DFT results

When V2Mn3CoGe2 [R3m] is calculated with MACE-MPA-0 (machine-learned potential), the heat of formation is -0.3 eV/atom. When orthorhombic Co<sub>2</sub>Ru<sub>2</sub>NiAg [#38] is calculated with SevenNet-0 (machine-learned potential), the heat of formation is 0.3 eV/atom. When tetragonal GaAl<sub>4</sub>N<sub>2</sub>P<sub>3</sub> [#119] is calculated with PBEsol, the heat of formation is -0.7 eV/atom. When cubic Sn<sub>3</sub>HgS<sub>4</sub> [#215] is calculated with r2SCAN, the heat of formation is -0.1 eV/atom. We ran PBEsol on orthorhombic Ce<sub>4</sub>CuPt<sub>3</sub>In<sub>2</sub> [#38] and found that its heat of formation is -0.8 eV/atom. We ran PBEsol on hexagonal VNiGe [#189] and found that its heat of formation is -0.4 eV/atom. We ran LDA on monoclinic CoIrPt<sub>2</sub>Cu<sub>2</sub> [#12] (remark: doubtful: it includes the strain energy of another functional's geometry) and found that its heat of formation is 0.0 eV/atom. We ran HSE06 on Li2CdGeTe4 [I-42m] (remark: doubtful: it includes the strain energy of another functional's geometry) and found that its heat of formation is -0.6 eV/atom. We ran PBEsol on tetragonal TaPt<sub>4</sub>Ni<sub>4</sub> [#139] and found that its heat of formation is -0.3 eV/atom. When hexagonal TaNiGe [#189] is calculated with PBEsol, the heat of formation is -0.4 eV/atom. When orthorhombic ScGaO<sub>3</sub> [#31] is calculated with HSE06, the heat of formation is -2.6 eV/atom. We ran LDA on tetragonal SrAg<sub>6</sub>Si<sub>2</sub> [#123] and found that its heat of formation is -0.2 eV/atom. When tetragonal Pb<sub>4</sub>HgSTe<sub>4</sub> [#107] is calculated with PET-OMat-S (machine-learned potential), the heat of formation is -0.3 eV/atom. When MgIrF6 [R-3] is calculated with r2SCAN, the heat of formation is -2.5 eV/atom. When tetragonal Au<sub>4</sub>Sn [#87] is calculated with PBEsol, the heat of formation is -0.1 eV/atom. When orthorhombic ScInGa<sub>2</sub>O<sub>6</sub> [#44] is calculated with PBEsol, the heat of formation is -2.3 eV/atom.